{"formula": "PtCuLa4Ba2O10", "sg": "Cmmm", "case": "at T = 600 K", "xc": "r2SCAN meta-GGA", "single-grain lattice thermal conductivity κl (a axis, 100 nm grain) [W m⁻¹ K⁻¹]": 1.4, "grain-interior phonon thermal conductivity parallel to b at 100 nm grain size [W m⁻¹ K⁻¹]": 1.4, "lattice thermal conductivity along the c axis within a single 100 nm grain [W m⁻¹ K⁻¹]": 1.6}
{"formula": "SnCr3Cu2S8", "sg": "R-3m", "case": "at T = 300 K", "xc": "r2SCAN meta-GGA", "remark": "metallic, and in good metals electrons carry most of the heat; the lattice part leaves out scattering by electrons, so may be too high", "single-grain lattice thermal conductivity κl (a axis, 100 nm grain) [W m⁻¹ K⁻¹]": 4.7, "grain-interior phonon thermal conductivity parallel to b at 100 nm grain size [W m⁻¹ K⁻¹]": 4.7, "lattice thermal conductivity along the c axis within a single 100 nm grain [W m⁻¹ K⁻¹]": 4.5}
{"formula": "KSbO3", "sg": "R-3", "case": "at 300 K", "xc": "r2SCAN meta-GGA", "single-grain lattice thermal conductivity κl (a axis, 100 nm grain) [W m⁻¹ K⁻¹]": 5.3, "grain-interior phonon thermal conductivity parallel to b at 100 nm grain size [W m⁻¹ K⁻¹]": 5.3, "lattice thermal conductivity along the c axis within a single 100 nm grain [W m⁻¹ K⁻¹]": 1.8}
{"formula": "MgCu2SiTe4", "sg": "I-42m", "case": "at T = 300 K", "xc": "r2SCAN+rVV10", "single-grain lattice thermal conductivity κl (a axis, 100 nm grain) [W m⁻¹ K⁻¹]": 3.2, "grain-interior phonon thermal conductivity parallel to b at 100 nm grain size [W m⁻¹ K⁻¹]": 3.2, "lattice thermal conductivity along the c axis within a single 100 nm grain [W m⁻¹ K⁻¹]": 2.3}
{"formula": "CaB4O7", "sg": "Pmn21", "case": "at 600 K", "xc": "r2SCAN meta-GGA", "single-grain lattice thermal conductivity κl (a axis, 100 nm grain) [W m⁻¹ K⁻¹]": 3.6, "grain-interior phonon thermal conductivity parallel to b at 100 nm grain size [W m⁻¹ K⁻¹]": 5.3, "lattice thermal conductivity along the c axis within a single 100 nm grain [W m⁻¹ K⁻¹]": 5.3}
{"formula": "ordered inverse spinel magnesium orthostannate", "sg": "P4_122", "case": "at T = 300 K", "xc": "r2SCAN meta-GGA", "single-grain lattice thermal conductivity κl (a axis, 100 nm grain) [W m⁻¹ K⁻¹]": 6.7, "grain-interior phonon thermal conductivity parallel to b at 100 nm grain size [W m⁻¹ K⁻¹]": 6.7, "lattice thermal conductivity along the c axis within a single 100 nm grain [W m⁻¹ K⁻¹]": 7.3}
{"formula": "Mg2ZnBN3", "sg": "P63/mmc", "case": "at 600 K", "xc": "r2SCAN meta-GGA", "single-grain lattice thermal conductivity κl (a axis, 100 nm grain) [W m⁻¹ K⁻¹]": 13, "grain-interior phonon thermal conductivity parallel to b at 100 nm grain size [W m⁻¹ K⁻¹]": 13, "lattice thermal conductivity along the c axis within a single 100 nm grain [W m⁻¹ K⁻¹]": 5.1}
{"formula": "X1 phase YSO", "case": "at T = 300 K", "xc": "r2SCAN meta-GGA", "single-grain lattice thermal conductivity κl (a axis, 100 nm grain) [W m⁻¹ K⁻¹]": 2.0, "grain-interior phonon thermal conductivity parallel to b at 100 nm grain size [W m⁻¹ K⁻¹]": 2.3, "lattice thermal conductivity along the c axis within a single 100 nm grain [W m⁻¹ K⁻¹]": 2.5}
{"formula": "Cr2ReO6", "sg": "P42/mnm", "case": "at 300 K", "xc": "r2SCAN+U", "single-grain lattice thermal conductivity κl (a axis, 100 nm grain) [W m⁻¹ K⁻¹]": 15, "grain-interior phonon thermal conductivity parallel to b at 100 nm grain size [W m⁻¹ K⁻¹]": 15, "lattice thermal conductivity along the c axis within a single 100 nm grain [W m⁻¹ K⁻¹]": 17}
{"formula": "Ga2MnMgO6", "sg": "R3", "case": "at T = 300 K", "xc": "r2SCAN+U", "single-grain lattice thermal conductivity κl (a axis, 100 nm grain) [W m⁻¹ K⁻¹]": 6.7, "grain-interior phonon thermal conductivity parallel to b at 100 nm grain size [W m⁻¹ K⁻¹]": 6.7, "lattice thermal conductivity along the c axis within a single 100 nm grain [W m⁻¹ K⁻¹]": 6.4}
{"formula": "BaGe2P2", "sg": "P4_2mc", "case": "at T = 300 K", "xc": "r2SCAN meta-GGA", "single-grain lattice thermal conductivity κl (a axis, 100 nm grain) [W m⁻¹ K⁻¹]": 1.3, "grain-interior phonon thermal conductivity parallel to b at 100 nm grain size [W m⁻¹ K⁻¹]": 1.3, "lattice thermal conductivity along the c axis within a single 100 nm grain [W m⁻¹ K⁻¹]": 1.2}
{"formula": "iron(III) tantalate", "sg": "Pbcn", "case": "at T = 300 K", "xc": "r2SCAN+U", "single-grain lattice thermal conductivity κl (a axis, 100 nm grain) [W m⁻¹ K⁻¹]": 4.0, "grain-interior phonon thermal conductivity parallel to b at 100 nm grain size [W m⁻¹ K⁻¹]": 4.5, "lattice thermal conductivity along the c axis within a single 100 nm grain [W m⁻¹ K⁻¹]": 4.8}
{"formula": "CoCu2O3", "sg": "Pmmn", "case": "at T = 600 K", "xc": "r2SCAN+U", "single-grain lattice thermal conductivity κl (a axis, 100 nm grain) [W m⁻¹ K⁻¹]": 6.7, "grain-interior phonon thermal conductivity parallel to b at 100 nm grain size [W m⁻¹ K⁻¹]": 4.3, "lattice thermal conductivity along the c axis within a single 100 nm grain [W m⁻¹ K⁻¹]": 2.5}
{"formula": "BiYO4", "sg": "P2_1/c", "case": "at T = 600 K", "xc": "r2SCAN meta-GGA", "single-grain lattice thermal conductivity κl (a axis, 100 nm grain) [W m⁻¹ K⁻¹]": 1.2, "grain-interior phonon thermal conductivity parallel to b at 100 nm grain size [W m⁻¹ K⁻¹]": 1.5, "lattice thermal conductivity along the c axis within a single 100 nm grain [W m⁻¹ K⁻¹]": 1.6}
{"formula": "BeCdS2", "sg": "Pmc2_1", "case": "at T = 600 K", "xc": "r2SCAN meta-GGA", "single-grain lattice thermal conductivity κl (a axis, 100 nm grain) [W m⁻¹ K⁻¹]": 4.2, "grain-interior phonon thermal conductivity parallel to b at 100 nm grain size [W m⁻¹ K⁻¹]": 2.0, "lattice thermal conductivity along the c axis within a single 100 nm grain [W m⁻¹ K⁻¹]": 2.1}
{"formula": "Ag2MgSiTe4", "sg": "I-42m", "case": "at 300 K", "xc": "r2SCAN+rVV10", "single-grain lattice thermal conductivity κl (a axis, 100 nm grain) [W m⁻¹ K⁻¹]": 0.86, "grain-interior phonon thermal conductivity parallel to b at 100 nm grain size [W m⁻¹ K⁻¹]": 0.86, "lattice thermal conductivity along the c axis within a single 100 nm grain [W m⁻¹ K⁻¹]": 0.52}